crystal & system & functional & remark & isotropic part of the nitrogen-14 hyperfine tensor [MHz] & axial part b of the ¹⁴N hyperfine interaction (A∥ = a$_{iso}$ + 2b) [MHz] & C$_Q$(¹⁴N) [MHz] & spin-up minus spin-down electron count in the atom's Voronoi cell [electrons] \\
\hline
alpha-aluminum(III) oxide & nearest-neighbor $\mathrm{C_{Al}}$–$\mathrm{N_{O}}$ pair, charge +1, spin 1/2, about C1 symmetry, nucleus: N with 1 C at 1.33 Å and 2 Al at 2.05 to 2.13 Å, part of the defect and with the most spin & DD-PBE0 on HSE06 geometries & this charge is never the stable one & 32.4 & 34.3 & -4.27 & 0.657 \\